Simulation summary

With r2SCAN+D3(BJ), we obtain for monoclinic V2Nb2S5Se3 (Pm, #6) a magnetic moment per atom of 0.26 μB per atom.
Calculations on Ti2FeIr2CuGa2 (I-4) with DFT (LDA) yield a density of states within about 0.4 eV of the Fermi energy of 0.404 states/eV per atom.
Calculations on LaYSbBi (R3m) with MS0 yield a cell volume per atom of 32.7 Å3/atom.
Calculations on NaSnF2Cl (P21/m) with r2SCANh yield a theoretical VBM–CBM gap of 4.65 eV.
Calculations on FeCoPd6 (P4/mmm) (-0.75% biaxial strain in the (001) plane) with rVV10 yield a strain energy per atom of 0.989 meV per atom and an average in-plane stress (tensile positive) of -1.284 GPa.
With MACE-MPA-0 (machine-learned potential), we obtain for tetragonal intermetallic Sc3HfZn4 (P4/mmm, #123) a cell volume per atom of 18.4 Å3/atom.
With DFT-r2SCAN, we obtain for Ga6N2P3Sb (Pm) (remark: doubtful: the result may have an error that comes from the set-up or the analysis) an average distance from the Ga site to the atoms in its nearest-neighbour shell of 2.217 angstrom.
With MACE-MPA-0 (machine-learned potential), we obtain for Sc4Al3Ge (Pmm2) a shear modulus (VRH average) of 30.99 GPa, a VRH Young's modulus of 81.03 GPa, a Poisson's ratio (Voigt–Reuss–Hill average) of 0.307, a polycrystalline longitudinal sound velocity of 5.734 km s⁻¹, a transverse elastic wave velocity in the polycrystal of 3.025 km s⁻¹ and a Θ_D (elastic) of 368.3 K.